Zr2SnGeO8 [I-42m] was studied in revPBE (remark: doubtful: the cell and its end members may not have kept one structure), where its ΔH_mix relative to Zr3GeO8 (I-42m) and Sn3GeO8 (I-42m) equals 12.15 meV per atom.

ZrSn2GeO8 [No. 82] was studied in rigid-ion Morse (force field) (remark: doubtful: the cell and its end members may not have kept one structure), where its ΔH_mix relative to Zr3GeO8 (I-42m) and Sn3GeO8 (I-42m) equals 8.261 meV per atom.